Computed values

- wurtzite GaN, interstitial Be complexed with a Cd substitutional on Ga (Be_i–Cd_Ga), charge +1, C1 but nearly Cs symmetry, local vibrational mode: the 5th highest of 7, mostly of atoms other than the defect's Be, in a phonon gap: r²SCAN share of the mode's kinetic energy (on an N 1.67 Å from the defect's Be) 0.35, share of the mode's kinetic energy (on an N 1.68 Å from the defect's Be) 0.30, share of the mode's kinetic energy (on an N 1.60 Å from the defect's Be) 0.12, share of the mode's kinetic energy (on the defect's Be) 0.09